DFT results

We ran DFT-HSE06 on magnesium copper tin sulfide (MgCu$_{2}$SnS$_{4}$) (space group P$\bar{4}$2m, No. 111) and found that its heat of formation is -0.7 eV atom⁻¹.

When indium aluminum gallium selenide (In$_{2}$AlGaSe$_{6}$) (space group R3m, No. 160) (-0.75% [11$\bar{2}$0] uniaxial strain) is calculated with HSE06+D3(BJ), the calculated minimum direct energy gap is 1.446 eV.

When manganese rhodium antimonide (Mn$_{2}$Rh$_{3}$Sb) (space group P$\bar{3}$m1, No. 164) (biaxial ε$_{∥}$ = +3%, (0001) plane) is calculated with DFT-r2SCAN, the atomic volume is 16 A^3/atom.

When the In-Pd-Au-Sn compound In$_{2}$PdAu$_{3}$Sn$_{3}$ (space group P3m1, No. 156) is calculated with SevenNet-l3i5 (machine-learned potential), the heat of formation is -0.2 eV atom⁻¹.